LDA run on RuGa3 (P42/mnm) finished: average electron effective mass = 0.66 m_e